Computed values

orthorhombic SnF2, uniaxially strained by +2% along [100] by rev-vdW-DF2 -> calculated VBM–CBM gap 3.37 eV
ordered MnGa0.5Al0.5Ge [P4mm], -2.4% (110) biaxial strain by DFT (PBEsol) -> total magnetic moment per atom 0.52 μB per atom